| compound | system | method | remark | result |
|---|---|---|---|---|
| the reaction NH* + O* → OH* + N* on Si/Ti-terminated C54-TiSi2(131) (axes a < b < c) | - | harmonic transition-state theory on optB88-vdW//rev-vdW-DF2 | the same calculation in rev-vdW-DF2 missed its lab check on barriers | log10 of the site-normalized forward rate constant in s⁻¹ at unit coverages, 200 °C -7.0; log10 of the site-normalized forward rate constant in s⁻¹ at unit coverages, 300 °C -3.5; log10 of the site-normalized forward rate constant in s⁻¹ at unit coverages, 400 °C -1.0; log10(k$_{rev}$/s⁻¹) at 300 °C, per site at unit coverages 2.3 |
| C on O's site with added H near the interface of amorphous HfO2 on amorphous InGaZnO4 | 0.9 Å into the amorphous InGaZnO4 from interface 1 | HSE | one site in one model; includes a wider rearrangement of the stack; its depth differs with its charge; the passivant doesn't stay bonded at the defect; not checked against measurements | passivation reaction energy referenced to H$_2$ molecules, with the Fermi level at mid-gap of amorphous InGaZnO$_4$ (negative = exothermic) -1.58 eV |
| β-Si3N4(0001) with 6.0 NH2 and 6.0 NH per nm² | band of the antisymmetric deformation of CH3 bonded to N (4 modes per cell) at the reacting site after the step N-Hf(NH2)(NMe2)2* + NH3 → N-Hf(NH2)2(NMe2)* + HNMe2 (earlier: Hf(NMe2)4 binds at N-H and loses NMe2 as HNMe2, then NH3 replaces the grafted group's NMe2 with NH2, releasing HNMe2), 1.5 nm² cell | GGA-PBEsol | not checked against measurements; another conformer than in r2SCAN+rVV10; the product may have lower forms; rough, from few k-points | IR intensity per cell summed over both in-plane directions 18 km/mol |
| hydroxylated α-Al$_2$O$_3$(0001) slab carrying 15.3 bridging OH groups per square nanometre | reaction O-SiH2(NEt2)* + H2O → O-SiH2(OH)* + HNEt2 (co-reactant's ligand exchange; following O-H* + SiH2(NEt2)2 → O-SiH2(NEt2)* + HNEt2; the grafted Si is bonded to one O of the surface), 1.37 nm² surface cell | transition-state theory on rev-vdW-DF2//r²SCAN+rVV10 | r2SCAN+rVV10 missed its lab check on barriers; a higher saddle may lie on the way | log10 of the rate constant (s⁻¹) for reaction from the adsorbed state at 300 °C -2.8; log10 of the rate constant (s⁻¹) for reaction from the adsorbed state at 400 °C -0.6 |
| 3C-CSi | vacancy on the silicon sublattice next to substitutional phosphorus on the silicon site, lowest-energy state along the hop path | HSE | a rival form or path lies close; not checked against measurements | defect relaxation volume for q = 0 -9.4 Å3 |
| W_Si at the Σ9 (221)[1$\bar{1}$0] STGB in fluorite-type CoSi$_2$ | with 0.79 solute atoms per square nanometre | GGA-PBEsol | not checked against measurements | ΔE$_{seg}$, most stable site, referenced to the like site in bulk CoSi$_2$ (negative for binding) -1.06 eV |
| amorphous oxide with a metal composition of In:Ga:Zn = 1:3:2 | Ga atom (bonded to 4 O; 3.83 Å from the defect) at an O vacancy (charge 0; the missing O was bonded to 1 In and 2 Zn; nearest metals Zn at 1.8 Å, In at 1.8 Å, Zn at 1.8 Å, In at 3.4 Å and In at 3.4 Å) | LAK on r²SCAN geometries | such values missed their lab check; a learned potential made the glass | ⁷¹Ga quadrupolar coupling constant C_Q 9.8 MHz |
| the reaction Pt(CH3)3(Cp)* → Pt(CH3)2(Cp)* + CH3* on Si-terminated PtSi(011) (axes b < a < c) precovered with 5.7 I per nm² | 1.58 nm² cell | rev-vdW-DF2 | the surface itself rearranges | Pt–C distance in the transition state, breaking bond 2.33 Å; transition-state imaginary-mode wavenumber with immobile slab atoms, sign dropped 314 cm^-1; transition-state net Bader charge of the adsorbate 0.10 e; E$_{ZPE}$(TS) − E$_{ZPE}$(IS) -0.03 eV |